First-principles data

Compound & Space group & Theory & Remark & DOS within ~0.2 eV of E$_F$ [states/eV per atom] \\
\hline
OY$_6$ & P$\bar{3}$1m & TPSS & - & 1.431 \\
Cu$_6$In$_2$N & Fm$\bar{3}$m & DFT (PBEsol) & doubtful & 0.474 \\